DFT results

HfSiO4 [Fmmm]; DFT (PBEsol); computed band gap 4.3 eV [experiment: HfSiO4 (amorphous): band gap = 6.0 eV]
sinoite (Si2N2O), under uniaxial strain of -2.4% in the [100] direction; GLLB-SC; computed band gap 8.4 eV
In2Al2P3As [R3m, no. 160]; DFT (PBE); computed band gap 1.2 eV
BaCu [P63/mmc, no. 194], +1.2% equibiaxial strain in (11-20); DFT (PBE); computed band gap 0.0 eV
ordered Sc0.5In0.5N [P3m1, no. 156], lattice parameters set to ScGaN2 values; GW (G0W0@PBE); computed band gap 2.6 eV
ordered Ge0.5Si0.5O2 [Pmn21, no. 31]; HSE06@PBE; computed band gap 4.9 eV
CoCu3 [Fm-3m, no. 225]; DFT-LDA; computed band gap 0.0 eV
NiSnO2Cl2, two-dimensional crystal, ε = +1.5% along the shortest lattice translation, zero transverse strain; DFT (PBE); computed band gap 0.0 eV